First-principles data

Within DFT-PBE, Si3C2Ge (Imm2) is found to have a mean atomic volume of 13 A^3/atom.
A neutral missing As atom (site 2 of 5) in trigonal Al4Ga2PAs5 (P3m1) (36-atom cell) was studied in DFT-PBEsol (remark: doubtful), where its M_tot per cell equals 0.252 Bohr magnetons and its highest spin moment of any atom equals 0.027 Bohr magnetons.
Within PW91, a 2D form of monoclinic ordered Hf0.75Zr0.25S0.25Se1.75 (Cm) (1 layer) is found to have an ionization potential of 5.5 eV.
Within DFT-PBE, a rock-salt titanium nitride(001) slab (10.6 Å film) is found to have a γ_surf of 1.3 J/m2.
Within DFT (LDA), Ti substituting for Bi in BiSbTe3 (R3m) (1 in 7) is found to have a M_tot per cell of 0.931 Bohr magnetons and a highest spin moment of any atom of 0.845 Bohr magnetons.
Within DFT (LDA), a hexagonal PbPt(10-10) slab (P6_3/mmc) (15.2 Å film) is found to have a density of states N(E) averaged over approximately EF ± 0.2 eV of 0.614 states/eV per atom.
Within DFT-r2SCAN, an orthorhombic molybdenum digermanide(010) slab (Pnma) (6.9 Å film) is found to have a density of states N(E) averaged over approximately EF ± 0.2 eV of 0.396 states/eV per atom.
Within PET-OMat-S (machine-learned potential), a neutral S-on-Se antisite defect (site 2 of 2) in rhombohedral ordered CdS0.5Se0.5 (R3m) (32-atom cell, from the pure elements) is found to have an E_form of -0.1 eV.
A neutral missing Hg atom (site 2 of 2) in tetragonal ordered Cd0.25Hg0.75Se (P-42m) (under -0.5% of biaxial strain in the (001) plane, 32-atom cell, from the pure elements) was studied in DFT-r2SCAN (remark: doubtful: it includes the strain energy of another functional's geometry), where its E_form equals 1.9 eV.
S substituting for I in gamma-CuI (F-43m) (1 in 16) was studied in SevenNet-l3i5 (machine-learned potential), where its substitutional energy equals 0.1 eV.
Within DFT-PBEsol, a rhombohedral CuIr(11-20) slab (R-3m) (5.3 Å film) is found to have a γ_surf of 2.7 J/m2.
Within RPBE, rhombohedral ordered Na0.5Li0.5Ta0.5Nb0.5O3 (R3) is found to have a hole effective mass mh* harmonically averaged over directions of 2.801 m₀.
A neutral missing Ge atom (site 3 of 5) in monoclinic ordered Sn0.1Si0.4Ge0.5 (Cm) (30-atom cell, from the pure elements) was studied in LAK (remark: doubtful: it includes the strain energy of another functional's geometry), where its E_form equals 1.5 eV.
a β-tin nitride(0001) slab (P6_3/m) (5.2 Å film) was studied in DFT-PBE, where its mean NN distance equals 2.029 Å, its film thickness measured between the outermost atomic centers equals 4.693 Å and its separation of the closest pair of atoms equals 1.964 Å.
Within DFT-r2SCAN, a rhombohedral ordered PbSe0.5Te0.5(11-20) slab (R-3m) (4.5 Å film) (remark: doubtful: it includes the strain energy of another functional's geometry) is found to have a γ_surf of 0.2 J/m2.
A neutral missing Mg atom (next to 3 S and 1 Se) in monoclinic ordered Mg0.4Zn0.6S0.8Se0.2 (Cm) (30-atom cell) was studied in r²SCAN+D4 (remark: doubtful: the moment doesn't fit the electron count, so bands are partly filled on this k-mesh), where its M_tot per cell equals 1.164 Bohr magnetons and its highest spin moment of any atom equals 0.218 Bohr magnetons.